Calculated properties

Formula; Symmetry; Case; Functional; Remark; Result; expt.
monoclinic CoNi₃SiGe₃; Pm; -; DFT (r2SCAN); -; "a-axis length 5.231 Å; cell length b 3.371 Å; unit-cell edge length c 5.820 Å; volumetric mass density 7.784 g/cm³; mean nearest-neighbor separation 2.303 Å; cell angle beta (conventional cell) 90.20 deg"; -
Al4PSb3; Pmm2; +1% biaxial strain in the (001) plane; MACE-MPA-0+D3(BJ) (machine-learned potential); without LO-TO splitting; maximum zone-center phonon frequency (no LO-TO splitting) 381 cm^-1; -
cubic FePbGeTaO₆; F-43m; -; WC; -; maximum local spin moment 4.020 μB; -
rhombohedral Pd₄Al₃Sn; R3; -; DFT-PBE; -; average DOS within approximately ±0.2 eV of the Fermi level 0.204 states/eV per atom; -
NiO (nickel oxide); -; free-standing 2D crystal; DFT-PBE; -; work function Φ 4.91 eV; -
Mo (molybdenum); -; -; DFT-PBEsol; -; "elastic constant C44 107.9 GPa; Poisson's ratio from the Hill-averaged bulk and shear moduli 0.303; longitudinal sound velocity vl (polycrystalline) 6.540 km s⁻¹; S-wave velocity of the polycrystalline material 3.477 km s⁻¹; Debye temperature derived from elastic moduli 465.6 K"; C44 110 GPa (single crystal, 293 K, ultrasonic), Poisson's ratio 0.321 (bcc, 293 K), longitudinal speed of sound 6250 m/s (298 K), transverse speed of sound 3505 m/s (293 K), Debye temperature 375 K (calorimetric, heat capacity fit)
trigonal W₄Se₅Te₃; P3m1; -1% uniaxial strain parallel to [1-100]; RPBE; -; calculated lowest direct bandgap 0.985 eV; -
WS₂ (tungsten disulfide); -; free-standing 2D crystal; DFT-PBE; -; calculated lowest direct bandgap 1.815 eV; -